Computed values

- fluorinated wurtzite ZnO(10-10), with 11.9 F per nm², surface Zn atom (bonded to O and 2 F, and to N of the adsorbate; 0.2 Å below the adsorbate-free surface's top heavy atom) beside intact adsorbed pyridine, coverage 0.75 per nm²: r2SCAN ΔSCF on r2SCAN+rVV10 geometries (remark: its lab check passed, but had no case like this; the surface is metastable, as it has a lower form; a bond of the surface opens) binding energy offset of the zinc 2p3/2 photoemission peak from the substrate's own peak 0.42 eV, Zn 2p3/2 BE shift from the substrate line (initial-state part only) -0.26 eV, final-state component of the Zn 2p3/2 CLS (referenced to the substrate line) 0.68 eV